First-principles data

tetragonal silicon(IV) sulfide by PET-OMAD-S+D3(BJ) (machine-learned potential) -> direction-averaged lattice contribution to the thermal conductivity at 300 K 9.395 W m⁻¹ K⁻¹, 300 K lattice thermal conductivity (LTC) transverse to the c axis 8.213 W m⁻¹ K⁻¹, lattice thermal conductivity κL along c at 300 K 11.76 W m⁻¹ K⁻¹, isotopically pure lattice thermal conductivity κ_pure at 300 K, averaged over x, y and z 9.541 W m⁻¹ K⁻¹
magnesium aluminium oxide spinel [Fd-3m, No. 227], ε_biax = -1.6% in the (111) plane by PET-MAD-S 1.6+D3(BJ) (machine-learned potential) -> direction-averaged lattice contribution to the thermal conductivity at 300 K 41.90 W m⁻¹ K⁻¹, 300 K lattice thermal conductivity (LTC) transverse to the c axis 41.34 W m⁻¹ K⁻¹, lattice thermal conductivity κL along c at 300 K 43.03 W m⁻¹ K⁻¹, isotopically pure lattice thermal conductivity κ_pure at 300 K, averaged over x, y and z 42.57 W m⁻¹ K⁻¹; vs lab value: unstrained MgAl2O4 (Fd-3m): thermal conductivity 15 W/(m K) (ceramic); unstrained MgAl2O4 (spinel, Fd-3m): thermal conductivity 0.15 W/(cm K) (single crystal, 298 K), thermal conductivity 14.6 W/(m K) (300 K)
MgCd5Te6 [P3m1, No. 156] by PET-OMAD-S+D3(BJ) (machine-learned potential) -> direction-averaged lattice contribution to the thermal conductivity at 300 K 2.810 W m⁻¹ K⁻¹, 300 K lattice thermal conductivity (LTC) transverse to the c axis 2.859 W m⁻¹ K⁻¹, lattice thermal conductivity κL along c at 300 K 2.714 W m⁻¹ K⁻¹, isotopically pure lattice thermal conductivity κ_pure at 300 K, averaged over x, y and z 2.851 W m⁻¹ K⁻¹
AlN (aluminium nitride) [R3m, No. 160] by PET-OMat-S (machine-learned potential) -> direction-averaged lattice contribution to the thermal conductivity at 300 K 195.9 W m⁻¹ K⁻¹, 300 K lattice thermal conductivity (LTC) transverse to the c axis 218.4 W m⁻¹ K⁻¹, isotopically pure lattice thermal conductivity κ_pure at 300 K, averaged over x, y and z 196.1 W m⁻¹ K⁻¹; vs lab value: AlN (hexagonal, P63mc): thermal conductivity 285 W/(m K); AlN (wurtzite, P63mc): thermal conductivity 2.85 W/(cm K), or 285 W/(m K) (300 K, highest measured value)
SnGe2N4 [Imma, No. 74], ε_biax = +1% in the (010) plane by PET-OMat-S (machine-learned potential) -> direction-averaged lattice contribution to the thermal conductivity at 300 K 18.00 W m⁻¹ K⁻¹, isotopically pure lattice thermal conductivity κ_pure at 300 K, averaged over x, y and z 18.72 W m⁻¹ K⁻¹
NaMgTeI [P3m1, No. 156] by r2SCAN -> direction-averaged lattice contribution to the thermal conductivity at 300 K 1.422 W m⁻¹ K⁻¹, 300 K lattice thermal conductivity (LTC) transverse to the c axis 1.584 W m⁻¹ K⁻¹, lattice thermal conductivity κL along c at 300 K 1.097 W m⁻¹ K⁻¹, isotopically pure lattice thermal conductivity κ_pure at 300 K, averaged over x, y and z 1.442 W m⁻¹ K⁻¹
Al4P3Sb [R3m, No. 160] by PET-MAD-S 1.6 (machine-learned potential) -> direction-averaged lattice contribution to the thermal conductivity at 300 K 30.29 W m⁻¹ K⁻¹, 300 K lattice thermal conductivity (LTC) transverse to the c axis 39.86 W m⁻¹ K⁻¹, lattice thermal conductivity κL along c at 300 K 11.16 W m⁻¹ K⁻¹, isotopically pure lattice thermal conductivity κ_pure at 300 K, averaged over x, y and z 30.52 W m⁻¹ K⁻¹
MgCd2S3 [Immm, No. 71] by PET-OMat-S (machine-learned potential) -> direction-averaged lattice contribution to the thermal conductivity at 300 K 2.058 W m⁻¹ K⁻¹, isotopically pure lattice thermal conductivity κ_pure at 300 K, averaged over x, y and z 2.064 W m⁻¹ K⁻¹